Ni$_{2}$Pt$_{3}$Co$_{3}$ (Immm, #71), (1 0 0) slab, 9.1 Å thick film
functional: PET-OMat-S (machine-learned potential)
surface energy σ: 2.2 J/m²

A15 V$_{3}$Si (Pm-3n, #223), point defect As$_{\mathrm{Si}}$, on 1 of 8 sublattice sites
functional: r2SCAN+SOC
density of electronic states g(E) within roughly 0.4 eV on either side of the Fermi level: 1.149 states/eV per atom

Cu$_{4}$AuY$_{5}$ (P4/mmm, #123)
functional: DFT-PBEsol
C$_{33}$: 120.6 GPa
C$_{44}$: 38.66 GPa
Poisson's ratio ν$_{H}$ in the Hill approximation: 0.309
longitudinal sound velocity v$_{l}$ (polycrystalline): 4.202 km s⁻¹
transverse sound velocity v$_{t}$ of the polycrystalline aggregate: 2.209 km s⁻¹
elastic-constant Debye temperature T$_{D}$: 268.3 K

Sn$_{2}$YMg (P4/mmm, #123)
functional: DFT-r2SCAN
density of electronic states g(E) within roughly 0.4 eV on either side of the Fermi level: 0.463 states/eV per atom

Sr2AlNbO6 (Fm-3m), Ga substituting for Al, 1 in 4
functional: MS-B86bl
remark: doubtful: it includes the strain energy of another functional's geometry
substitutional energy: 3.3 eV

Pb$_{2}$Cs$_{2}$STe$_{2}$ (C2/m, #12)
functional: DFT-PBEsol
theoretical max. energy gap near E$_{F}$: 0.818 eV
theoretical energy separation between the highest filled and lowest empty states: 0.818 eV

AgMgSr$_{6}$ (I4/mmm, #139)
functional: DFT-HSE06
theoretical energy gap: 0.0 eV

CrClBr$_{2}$ (C2/m, #12), freestanding sheet, N = 2 layers
functional: HLE17
highest spin moment of any atom: 3.311 μB

NiCaSb$_{2}$ (P4/nmm, #129), (1 0 0) slab, 4.3 Å thick film
functional: r2SCAN+rVV10
surface energy σ: 0.7 J/m²

BaCd2 (Imma), La substituting for Ba, 1 in 8
functional: HSEsol
density of electronic states g(E) within roughly 0.4 eV on either side of the Fermi level: 0.659 states/eV per atom

MnBr$_{2}$ (P6$_{3}$mc, #186), neutral point defect V$_{\mathrm{Mn}}$, 24-site supercell, μ_Br at the Br-rich limit
functional: r2SCAN+rVV10
E$_{f}$: -0.4 eV

SnCuNb$_{2}$ (P4/mmm, #123), neutral point defect V$_{\mathrm{Nb}}$, simulation box of 32 atoms
functional: HISS
density of electronic states g(E) within roughly 0.4 eV on either side of the Fermi level: 0.335 states/eV per atom

RhWNb$_{6}$ (I4/mmm, #139), (1 0 0) slab, 11.4 Å thick film
functional: DFT-HSE06
density of electronic states g(E) within roughly 0.2 eV on either side of the Fermi level: 0.790 states/eV per atom

Hf2ZrNi (P4/mmm), (110) surface, 11.2 Å film
functional: mBEEF
remark: doubtful: it includes the strain energy of another functional's geometry
surface energy σ: 1.6 J/m²

TaNbS4 (P2/m)
functional: rVV10
density of electronic states g(E) within roughly 0.4 eV on either side of the Fermi level: 0.525 states/eV per atom
TaS$_{2}$–NbS$_{2}$ mixing energy (R-3m endmembers as reference): -3.053 meV/atom

In$_{3}$MgCaSr$_{3}$ (R3m, #160)
functional: DFT-PBEsol
density of electronic states g(E) within roughly 0.4 eV on either side of the Fermi level: 0.601 states/eV per atom
shear modulus (VRH average): 18.80 GPa
Young's modulus E in the Hill approximation: 46.71 GPa
highest phonon frequency at q = 0 for the cell used in the calculation: 174.5 cm^-1
Sr$_{4}$MgIn$_{3}$–Ca$_{4}$MgIn$_{3}$ mixing energy (R-3m endmembers as reference): 9.676 meV/atom
Poisson's ratio ν$_{H}$ in the Hill approximation: 0.242